Calculated properties

Task: estimate the PBEsol result for Cr-site Mo in CrPO<sub>5</sub> (space group Cc) (on 1 of 4 sublattice sites).
Answer: total spin magnetic moment of the cell 4 μ_B and largest local spin magnetic moment μ<sub>spin</sub> 1.313 μ_B

Q: What does PBEsol give for As-site Br in NiAs-type AlAs (space group P6<sub>3</sub>/mmc) (on 1 of 24 sublattice sites)?
A: The average DOS within approximately ±0.4 eV of the Fermi level is 0.188 states/eV per atom.

Task: estimate the optB86b-vdW result for Al<sub>3</sub>Rh (space group P6<sub>3</sub>/mmc) (remark: doubtful: it includes the strain energy of another functional's geometry).
Answer: enthalpy of formation -0.62 eV/atom

Q: What does HSE06 give for Cd-site Ga (site 3 of 6) in ZnCd<sub>6</sub>STe<sub>6</sub> (space group P1) (on 1 of 12 sublattice sites) (remark: doubtful: it includes the strain energy of another functional's geometry)?
A: The substitution energy E<sub>sub</sub> is 1.29 eV.

Q: What does PBEsol+DMFT give for the (001) surface of clinopyroxene FeCaGe<sub>2</sub>O<sub>6</sub> (5.2 Å thick film)?
A: The largest paramagnetic-state d-shell local moment at long times is 3.852 μ_B and the largest instantaneous d-shell magnetic moment is 3.877 μ_B.

Q: What does PET-OMAD-S (machine-learned potential) give for InGaAl2P2Sb2 (space group Cm)?
A: The volume per atom is 25.5 Å^3/atom.

Task: estimate the PBEsol result for Ta substituting for Rh in NbRh3 (space group Pm-3m) (16.7% Ta).
Answer: average DOS within approximately ±0.4 eV of the Fermi level 0.648 states/eV per atom

Task: estimate the r²SCAN+SOC result for Zn-site Hg in Zn<sub>4</sub>Cu<sub>8</sub>Ca (space group C2/m) (on 1 of 8 sublattice sites) (remark: doubtful: it includes the strain energy of another functional's geometry).
Answer: substitution energy E<sub>sub</sub> 0.68 eV